Crystal & Case & Theory & Result \\
\hline
fourth intermediate in the aqueous cleavage of the Si-N bond of Si(NH2)3-N(SiH3)2 (a cluster model of silicon nitride) by water (helped by NH3) & 3 further explicit waters, etchant at 1 mol/L, associative path; at this point: adduct & ωB97M-V/SMD//B3LYP-D4 & Si-N Wiberg bond order (bond to the leaving group) 0.37; IAO partial charge of the central Si 1.70 e; partial charge on the leaving nitrogen from intrinsic atomic orbital analysis -1.13 e; WBI of the newly formed Si–O bond 0.85 \\
fourth transition state in the aqueous cleavage of the Si-N bond of Si(NH2)3-NHSi(NH2)3 (a cluster model of silicon nitride) by HF2⁻ & 3 further explicit waters, etchant at 1 mol/L, associative path; at this point: Si-N breaks & ωB97M-V/SMD//B3LYP-D4 & Si-N Wiberg bond order (bond to the leaving group) 0.20; IAO partial charge of the central Si 1.79 e; partial charge on the leaving nitrogen from intrinsic atomic orbital analysis -0.99 e \\